DFT (r2SCAN) predicts that ZrCu₂Ga in Fm3̄m, no. 225 has a calculated density of 8.104 g/cm³, a mean nearest-neighbour (NN) spacing of 2.676 Å, a cell parameter a of 6.181 Å and a mean distance between the copper site and the 12 closest atoms of 2.814 Å. DFT (r2SCAN) gives Nb₂MoCN₂ in Amm2, no. 38 a calculated density of 8.274 g/cm³, a mean nearest-neighbour (NN) spacing of 2.206 Å and a Mo–neighbour distance averaged over the 6 closest atoms of 2.198 Å. DFT (r2SCAN) gives Cd₃Zn₄O₇ in R3m, no. 160 a calculated density of 6.216 g/cm³, a mean nearest-neighbour (NN) spacing of 2.016 Å, a cell parameter a of 3.337 Å, a unit-cell parameter c of 59.05 Å and a mean distance between the oxygen site and the 4 closest atoms of 2.071 Å. DFT (r2SCAN) gives W₄V₂CN₅ in P3m1, no. 156 a calculated density of 13.18 g/cm³, a mean nearest-neighbour (NN) spacing of 2.130 Å, a cell parameter a of 2.869 Å, a unit-cell parameter c of 16.24 Å and a mean distance between the tungsten site and the 6 closest atoms of 2.150 Å.